First-principles data

Q: What does DFT-PBEsol give for Co-decorated Σ11 (113)[1-10] STGB of FCC Cu (1.18 solute atoms per nm²) (remark: the same calculation in r2SCAN missed its lab check; the solute's site lies off the boundary plane)?
A: The segregation energy at the most stable site, relative to the most stable site in bulk Cu (negative = bound) is 0.04 eV.